{"compound": "OH-terminated SiO2(101) (α-cristobalite, single silanols, 4.9 OH nm⁻²)", "system": "etch step (*O)3Si(NH2) + HCl(g) → (*O)2SiCl(NH2) + *OH (HCl breaking the Si-O back bond), 1.63 nm² surface cell", "method": "r2SCAN+rVV10", "remark": "a proton is already shared or passed in the adsorbed state", "ΔZPE‡ (relative to the adsorbed state) [eV]": -0.02, "vibrational zero-point correction to ΔE_ads of the unreacted molecule [eV]": 0.16}